Task: estimate the HSE06 result for the sodium silver selenide NaAgSe in Cmme.
Answer: electron effective mass 0.40 m_0

Task: estimate the WC result for ordered Cs0.5K0.5NaTe in P-3m1.
Answer: electron effective mass 0.21 m_0

Q: What does optB88-vdW give for MgZn5S2Se2Te2 in C2?
A: The electron effective mass is 0.12 m_0.

Task: estimate the r2SCAN result for CsKNaLuF6 in I-4.
Answer: electron effective mass 0.50 m_0

Q: What does rMS-RPBEl give for ordered Cd0.5Hg0.25Zn0.25Te in P3m1?
A: The electron effective mass is 0.04 m_0.

Q: What does PBEsol give for ordered Sr0.5Ca0.5LiP in P-3m1?
A: The electron effective mass is 0.46 m_0.

Q: What does r2SCAN give for the potassium rubidium scandium telluride K2RbSc3Te6 in Cm (remark: doubtful)?
A: The electron effective mass is 0.75 m_0.

Q: What does r2SCAN give for Cd5HgSSe5 in R3?
A: The electron effective mass is 0.08 m_0.

Task: estimate the HISS result for ordered Hg0.5Zn0.5BeSSe in Cmm2.
Answer: electron effective mass 0.21 m_0

Q: What does LDA give for the rubidium sodium phosphide RbNa2P in Fm-3m?
A: The electron effective mass is 0.09 m_0.

Q: What does PBEsol+SOC give for Ga4S4TeSe in Imm2 (remark: doubtful)?
A: The electron effective mass is 0.44 m_0.

Task: estimate the r2SCAN result for SrN3Br in P21/m.
Answer: electron effective mass 1.09 m_0

Q: What does PBEsol give for Sc2CuAgSn2S6 in Cm?
A: The electron effective mass is 0.41 m_0.

Q: What does LDA give for Ga3BP4 in Cm?
A: The electron effective mass is 0.37 m_0.

Q: What does LDA give for Ca2Mg4Te3S3 in C2/m?
A: The electron effective mass is 0.41 m_0.

Task: estimate the r2SCAN result for the sodium zinc aluminum telluride NaZn2AlTe4 in I-42m.
Answer: electron effective mass 0.16 m_0

Q: What does WC give for NaAsS2 in Pm?
A: The electron effective mass is 0.24 m_0.

Task: estimate the PBEsol result for Cs5H4F in C2/m (remark: doubtful).
Answer: electron effective mass 0.59 m_0

Task: estimate the vdW-DF2 result for YCuOTe in P4/nmm (remark: doubtful).
Answer: electron effective mass 4.53 m_0

Task: estimate the r2SCAN result for MgPb2Ge2S5 in R3m.
Answer: electron effective mass 0.29 m_0

Q: What does PBEsol give for MgCd2HgSe4 in I-42m?
A: The electron effective mass is 0.07 m_0.

Task: estimate the PBEsol result for ordered CsCd0.5Zn0.5P in P-6m2.
Answer: electron effective mass 0.08 m_0

Task: estimate the PBEsol+U result for the francium silver oxide FrAgO2 in Cmcm.
Answer: electron effective mass 1.70 m_0

Task: estimate the PBEsol result for the potassium tin chloride K2SnCl6 in P-3m1.
Answer: electron effective mass 0.57 m_0